Calculated properties

Crystal	Space group	System	Method	Result
HfSiSe	P4/nmm	electron carriers	HSE06 with spin–orbit coupling	maximum PF/τ at 900 K 0.45 ×10¹⁰ W/(m K² s)
ordered Mg0.2Zn0.8Te	P3m1	mobile holes (h⁺)	HSE06 with spin–orbit coupling	maximum PF/τ at 300 K 3.2 ×10¹⁰ W/(m K² s); maximum PF/τ at 600 K 9.2 ×10¹⁰ W/(m K² s)